PBEsol on r2SCAN geometries predicts that interstitial Al diffusion in tetragonal molybdenum disilicide [I4/mmm] (remark: not checked against measurements) has an activation energy for migration within the (001) plane of 0.93 eV and an E_m (3D), upper bound of 3.41 eV.
PBEsol gives V_Al at the fcc Al(110) surface (without surface reconstruction) (remark: the same calculation in r2SCAN missed its lab check on pure metals' adatoms; this ideal face wouldn't be stable in equilibrium) an energy barrier to migration parallel to [-110] of 0.53 eV and an activation energy for migration across [-110] of 0.53 eV.
DD-r2SCAN gives Fe migration by the interstitial mechanism in alpha-quartz SiO2 [P3221] (path: the lowest for long-range travel along one line, charge +2) (remark: not checked against measurements) a migration barrier E_m of 0.11 eV and a ΔV_m (> 0 if the migration barrier rises under compression) of -0.1 Å3.
RPBE on r2SCAN geometries gives interstitial Si diffusion in trigonal ditantalum nitride [P-31m] (remark: not checked against measurements) an activation energy for migration within the (001) plane of 2.02 eV, a barrier to long-range 3D migration of 2.72 eV, a transition-state solution energy of Si, highest saddle, vs. elemental bulk Si of 6.22 eV, an energy cost of the true interstitial over the most stable form, where it replaces a host atom on its site of 0.32 eV and a diffusion barrier between interstitial sites, excluding paths that rest on a host atom's site of 1.71 eV.
optB86b-vdW on r2SCAN geometries gives Au migration by the interstitial mechanism in TaC [Fm-3m] (remark: not checked against measurements) a barrier to long-range 3D migration of 3.52 eV, a transition-state solution energy of Au, highest saddle, vs. elemental bulk Au of 13.60 eV, an energy cost of the true interstitial over the most stable form, where it replaces a host atom on its site of 1.71 eV and a diffusion barrier between interstitial sites, excluding paths that rest on a host atom's site of 1.80 eV.
PBEsol gives B migration by the interstitial mechanism in β-Si3N4 [P63/m] (path: the lowest for long-range travel along one line, charge +1) (remark: not checked against measurements) a migration barrier E_m of 1.19 eV, a ΔV_m (> 0 if the migration barrier rises under compression) of 6.2 Å3, a dE_m/dε for in-plane biaxial strain, (001) plane (ε > 0 in tension) of -204 meV/%, a lowest (signed) strain coefficient of the migration energy among orientations, under uniaxial tension along [100] of -173 meV/% and a maximum strain derivative of the migration barrier over orientations, uniaxial stress along [100] (tensile strain positive) of 74 meV/%.
HSE06 gives interstitial H diffusion in cubic boron nitride (path: the lowest for long-range travel, charge -1) (remark: not checked against measurements) a migration barrier E_m of 1.42 eV, a ΔV_m (> 0 if the migration barrier rises under compression) of 2.0 Å3, a dE_m/dε for in-plane biaxial strain, (001) plane (ε > 0 in tension, min. over orientations) of -115 meV/%, a highest slope of migration energy vs. tensile biaxial strain in the (001) plane among hop orientations of -4 meV/%, a lowest (signed) strain coefficient of the migration energy among orientations, under uniaxial tension along [110] of -209 meV/% and a maximum strain derivative of the migration barrier over orientations, uniaxial stress along [110] (tensile strain positive) of 93 meV/%.
PBEsol predicts that Rh-Si divacancy in RhSi [Pnma] (remark: the same calculation in r2SCAN missed its lab check on diffusion in compounds; a lower path may exist) has an energy barrier for migration in the a direction, E_m of 1.40 eV, a Q_a (E_f + E_m), stoichiometric crystal at 300 °C of 5.02 eV, a migration barrier along b of 1.41 eV, a Q_b (formation plus migration), stoichiometric composition at 300 °C of 5.03 eV, an E_m (∥ b) from the lowest metastable minimum on the path of 1.20 eV and an activation energy for migration along [001] of 2.04 eV.
RPBE predicts that Ti migration by the vacancy mechanism in theta-TaN [P-6m2] (path: the lowest for long-range travel within one plane, on Ta's site, paired with a vacancy of Ta) (remark: not checked against measurements) has a migration barrier E_m of 3.39 eV, a ΔV_m (> 0 if the migration barrier rises under compression) of 3.2 Å3, a dE_m/dε for in-plane biaxial strain, (001) plane (ε > 0 in tension) of -155 meV/%, a lowest (signed) strain coefficient of the migration energy among orientations, under uniaxial tension along [100] of -106 meV/% and a maximum strain derivative of the migration barrier over orientations, uniaxial stress along [100] (tensile strain positive) of 47 meV/%.
HSE06 on r2SCAN geometries gives Ni migration by the vacancy mechanism in ZrB2 [P6/mmm] (on Zr's site, paired with a vacancy of Zr) (remark: not checked against measurements; an upper bound; a lower path may be missing; a hybrid on so coarse a k-mesh is unreliable in a metal; activation energies built on it missed their lab check) an activation energy for migration within the (001) plane of 4.21 eV.
PBEsol on r2SCAN geometries predicts that Co diffusion via vacancies in tetragonal titanium trialuminide [I4/mmm] (on the Al sublattice, in a pair with one Al vacancy) (remark: not checked against measurements; activation energies built on it missed their lab check) has an activation energy for migration within the (001) plane of 1.23 eV, an E_m (3D), upper bound of 1.79 eV and a highest transition-state energy among the impurity hops, referenced to the ground-state impurity–vacancy complex of 1.23 eV.
RPBE predicts that paired Ru and Si vacancies in cubic ruthenium monosilicide [Pm-3m] (remark: the same calculation in r2SCAN missed its lab check on diffusion in compounds) has a migration barrier E_m of 2.21 eV, an activation energy for diffusion (formation + migration), stoichiometric crystal at 300 °C of 3.72 eV and an activation energy for migration, measured from the lowest-lying metastable configuration on the path of 2.21 eV.
PBEsol on r2SCAN geometries predicts that Si diffusion via vacancies in tetragonal TiAlN₂ [I4₁/amd] (ordered-alloy cell, substitutional defect at N as a complex with a N monovacancy) (remark: not checked against measurements; activation energies built on it missed their lab check) has a barrier to long-range 3D migration of 3.09 eV and a highest transition-state energy among the impurity hops, referenced to the ground-state impurity–vacancy complex of 1.22 eV.
HSE06 predicts that vacancy-mediated S diffusion on the N sublattice in α-gallium nitride (path: the lowest for long-range travel within one plane, charge +2) (remark: the pair may not be bound; not checked against measurements) has a migration barrier E_m of 4.36 eV.
RPBE predicts that the Al vacancy on Al/Zr-terminated L12 Zr3Al(110) (ideal cut, lowest-energy termination) (remark: the same calculation in r2SCAN missed its lab check on pure metals' adatoms; a lower path may exist; this ideal face wouldn't be stable in equilibrium) has an energy barrier to migration parallel to [001] of 1.26 eV.
PBEsol on r2SCAN geometries gives Ru diffusion via vacancies in cubic nickel monoaluminide [Pm-3m] (on the Ni sublattice, in a pair with one Ni vacancy) (remark: not checked against measurements; activation energies built on it missed their lab check) a barrier to long-range 3D migration of 3.44 eV and a highest transition-state energy among the impurity hops, referenced to the ground-state impurity–vacancy complex of 3.44 eV.
r²SCAN gives the Al adatom on Al/Lu-terminated L12 Al3Lu(111) (ideal cut) (remark: this method missed its lab check on pure metals' adatoms; this ideal face wouldn't be stable in equilibrium) a diffusion barrier E_m of 0.79 eV.
RPBE on r2SCAN geometries gives Al migration by the vacancy mechanism in NbC [Fm-3m] (on C's site, paired with a vacancy of C) (remark: not checked against measurements; the ideal crystal is unstable in this method; activation energies built on it missed their lab check) a barrier to long-range 3D migration of 1.86 eV and a highest transition-state energy among the impurity hops, referenced to the ground-state impurity–vacancy complex of 1.58 eV.
r²SCAN predicts that interstitial Cr diffusion in wurtzite aluminum nitride (path: the lowest for long-range travel within one plane, charge 0) (remark: a change of spin could lower the barrier; not checked against measurements) has a migration barrier E_m of 1.02 eV and a ΔV_m (> 0 if the migration barrier rises under compression) of 9.3 Å3.
optB86b-vdW on r2SCAN geometries predicts that Pd diffusion via vacancies in orthorhombic nickel monosilicide [Pnma] (Si-substitutional, in a pair with V_Si, axes chosen so that c > a > b) (remark: not checked against measurements; an upper bound; activation energies built on it missed their lab check) has a migration barrier E_m (∥ [010]) of 1.28 eV, an E_m (3D), upper bound of 1.49 eV and a highest transition-state energy among the impurity hops, referenced to the ground-state impurity–vacancy complex of 0.52 eV.
PBEsol predicts that vacancy-mediated Sn diffusion on the Si sublattice in 4H-silicon carbide [P6₃mc] (path: the lowest for long-range travel within one plane, charge 0) (remark: not checked against measurements) has a migration barrier E_m of 6.23 eV.
r²SCAN predicts that interstitial Mg diffusion in monoclinic IGZO [P2/m] (with its cations ordered, path: the lowest for long-range travel along one line, charge +2) (remark: not checked against measurements) has a migration barrier E_m of 0.99 eV, a ΔV_m (> 0 if the migration barrier rises under compression) of -1.1 Å3, a dE_m/dε for in-plane biaxial strain, (001) plane (ε > 0 in tension) of -60 meV/% and a change in migration barrier per unit tensile strain, uniaxial stress along [100] of -52 meV/%.
r²SCAN gives W diffusion via vacancies in hexagonal hafnium [P6₃/mmc] (on the Hf sublattice, in a pair with one Hf vacancy) (remark: not checked against measurements) an activation energy for migration within the (001) plane of 0.93 eV, an E_m (3D), upper bound of 1.07 eV, a highest transition-state energy among the impurity hops, referenced to the ground-state impurity–vacancy complex of 0.93 eV and an E_b(solute–vacancy), with E_b > 0 for attraction of 0.18 eV.
r²SCAN predicts that Na diffusion via vacancies in cubic tantalum [Im-3m] (on the Ta sublattice, in a pair with one Ta vacancy) (remark: not checked against measurements) has a barrier to long-range 3D migration of 0.84 eV, a highest transition-state energy among the impurity hops, referenced to the ground-state impurity–vacancy complex of 0.17 eV and an E_b(solute–vacancy), with E_b > 0 for attraction of 0.53 eV.